{"compound": "Y5Rh9Al2B2", "space_group": "R-3m, no. 166", "method": "DFT (r2SCAN)", "E_f [eV per atom]": -0.92}
{"compound": "Pa2Rh2In", "space_group": "P4/mbm, no. 127", "method": "DFT (r2SCAN)", "E_f [eV per atom]": -0.79}
{"compound": "Mn5TiN4", "space_group": "P4/mmm, no. 123", "method": "DFT (r2SCAN)", "E_f [eV per atom]": -0.82}
{"compound": "hexagonal hafnium diboride", "method": "DFT (r2SCAN)", "E_f [eV per atom]": -1.07, "lab value": "formation enthalpy -328.9 kJ/mol (hexagonal, 298 K)"}
{"compound": "LuTaN2", "space_group": "P63/mmc", "method": "DFT (r2SCAN)", "E_f [eV per atom]": -1.73}
{"compound": "Fe2IBr3", "space_group": "Pm, no. 6", "method": "r²SCAN+rVV10", "E_f [eV per atom]": -0.58}
{"compound": "Na2Bi2Al3F17", "space_group": "P-1, no. 2", "system": "spin-paired calculation", "method": "r²SCAN+rVV10", "E_f [eV per atom]": -3.31}
{"compound": "Li2CuO2(O2)", "space_group": "C2/m, no. 12", "method": "DFT-PBE", "E_f [eV per atom]": -1.02}